Calculations on C on O's site next to C on O's site in alpha-Al2O3 (R-3c) (charge +1, spin 1/2, about C1 symmetry, nucleus: Al with 5 O at 1.86 to 1.97 Å and 1 C at 2.04 Å, 2.78 Å from the atom with the most spin) with HSE06 (remark: the sign means little, as η is near 1) yield a ²⁷Al quadrupolar coupling constant of 3.60 MHz and a η_EFG of 0.98.

With r2SCAN on HSE06 geometries, we obtain for a defect pair of an Al-site vacancy and Sc on the Al site in 2H-AlN (charge 0, spin 3/2, about Cs symmetry, nucleus: Al with 4 N at 1.88 to 1.89 Å, 1.89 Å from the atom with the most spin, mean of 2 alike) a ²⁷Al quadrupolar coupling constant of 3.01 MHz and a spin-up minus spin-down electron count in the atom's Voronoi cell of 0.002 electrons.